First-principles data

Formula	Case	Method	Remark	Result
the aqueous cleavage of the Si-O bond of Si(OH)3-OSi(NH2)3 (a cluster model of silicon oxynitride) by F⁻	3 further explicit waters, etchant at 1 mol/L, associative path	ωB97M-V/SMD//B3LYP-D4	this method missed its lab check	effective activation Gibbs energy at 25 °C (maximum rise above the lowest preceding minimum, reactants included) 59.2 kJ/mol; common logarithm of the transition-state theory (TST) rate per bond per second in 1 molar etchant at 25 °C 2.4; log_10 of the per-bond second-order Eyring rate constant (M⁻¹ s⁻¹) at 25 °C in the dilute limit 2.4
scission of the Si-N bond of SiF₃-NHSiH₃ (a Si3N4 model cluster) by OH⁻ in aqueous solution	+6 explicit H2O, 1 M etchant, associative route, 2nd alternative to the lowest route found	PBE0-D3(BJ)/SMD//B3LYP-D4	this method missed its lab check; ωB97M-V's Si-N barriers are far below those from measured etch rates	effective activation Gibbs energy at 25 °C (maximum rise above the lowest preceding minimum, reactants included) 66.1 kJ/mol
aqueous cleavage of the Si-H bond of Si(OH)-H on an edge of a ten-atom cage cut from silicon and capped with H, as on a (100) face (a cluster model of silicon) by OH⁻ with N(CH3)4⁺	3 additional explicit water molecules, 1 M preassociated etchant, associative pathway	LC-ωPBE-D3(BJ)/SMD//B3LYP-D4	this method missed its lab check	effective activation Gibbs energy at 25 °C (maximum rise above the lowest preceding minimum, reactants included) 50.9 kJ/mol; log10(k_Eyring/s⁻¹) per bond at 25 °C with 1 mol/L pre-associated etchant 3.9
Si(CH₂CH₂CF₃)(CH₃)₂-OSiH₃ cluster (model of a silylated oxide or low-k film) undergoing Si-O bond scission by water with H₃PO₄ assistance in aqueous solution	with 3 extra water molecules treated explicitly, 1 mol L⁻¹ etchant, direct pathway involving no adduct	ωB97M-V/C-PCM//B3LYP-D4	this method missed its lab check	effective activation Gibbs energy at 25 °C (maximum rise above the lowest preceding minimum, reactants included) 114.8 kJ/mol; common logarithm of the transition-state theory (TST) rate per bond per second in 1 molar etchant at 25 °C -7.3
the aqueous cleavage of the Si-O bond of Si(OH)3-OH by water	no further explicit waters, etchant at 1 mol/L, associative path	ωB97M-V/C-PCM//B3LYP-D4	this method missed its lab check	effective activation Gibbs energy at 25 °C (maximum rise above the lowest preceding minimum, reactants included) 138.2 kJ/mol; lg(k/s⁻¹) per bond from Eyring theory in pure H2O at 25 °C -11.4
HF/H₃PO₄-mediated aqueous cleavage of the Si-O bond, borosilicate glass cluster model Si(OH)₃-OB(OH)₂	associative route in 1 M pre-associated etchant with 3 extra explicit solvent waters, an alternative to the lowest-lying route located	ωB97M-V/SMD//B3LYP-D4	this method missed its lab check	effective activation Gibbs energy at 25 °C (maximum rise above the lowest preceding minimum, reactants included) 66.2 kJ/mol
splitting of the germanium–oxygen bond of Ge(OH)₃-OSiH₃, a cluster mimicking the oxide formed from SiGe, by a water molecule in aqueous solution	1 further explicit water, in pure water, an alternative to the lowest path found, associative path	LC-ωPBE-D3(BJ)/SMD//B3LYP-D4	this method missed its lab check	effective activation Gibbs energy at 25 °C (maximum rise above the lowest preceding minimum, reactants included) 83.1 kJ/mol
In–O bond cleavage in InCl₂(H₂O)-OIn(OH)₂(H₂O) (a cluster model of In₂O₃) by HF in aqueous solution	3 additional explicit H₂O, etchant at 1 mol L⁻¹, path starting with binding of the new group at the metal center	r²SCAN-D4/SMD//B3LYP-D4	this method missed its lab check; the metal has fewer neighbors than in many solids, so may react far more easily than its film; the metal may hold too few waters; ωB97M-V's barriers on metals are below measured ones; forms with a further bridge, which can be much lower, were left out	effective activation Gibbs energy at 25 °C (maximum rise above the lowest preceding minimum, reactants included) 31.8 kJ/mol; common logarithm of the transition-state theory (TST) rate per bond per second in 1 molar etchant at 25 °C 7.2